compound & system & theory & remark & reaction energy (each species adsorbed separately) [eV] \\
\hline
CH2C(C)CH* → CH2CC* + CH* on CN-precovered Ru(0001) (3.9 CN/nm²) & surface cell area 1.02 nm² & optB88-vdW//rev-vdW-DF2 & not checked against measurements; the layer rearranges into a higher form than its reference, and a lower one may exist & -0.31 \\